Simulation summary

Within r2SCAN+rVV10, the reaction O-[C3H9Si]* + SiH2(NEt2)2 → O-SiH2(NEt2)* + [C3H9Si]NEt2 (SiH2(NEt2)2 = bis(diethylamino)silane) at a full inhibitor layer of (dimethylamino)trimethylsilane (bound by SiMe3(NMe2) + H* → SiC3H9* + C2H7N; 0.7 per nm²) on methylated amorphous SiO2 with 2.8 Si-CH3/nm² and 1.4 OH/nm² (model of SiOCH) (A = 1.45 nm² per cell) (remark: an unconfirmed saddle; one patch of a glass that a learned potential made; the slab may have a lower form) is found to have a shorter active Si-N distance in the transition state of 1.82 angstrom, a longer reacting Si–N bond distance at the saddle point of 2.30 angstrom, a shorter active Si-O distance in the transition state of 1.78 angstrom and a longer reacting Si–O bond distance at the saddle point of 2.56 angstrom.